Na3Co5F16 (P-1, no. 2) / r²SCAN+U / ΔEf -2.4 eV per atom
Mn3Pt (P-4m2, no. 115) / r2SCAN meta-GGA / ΔEf -0.5 eV per atom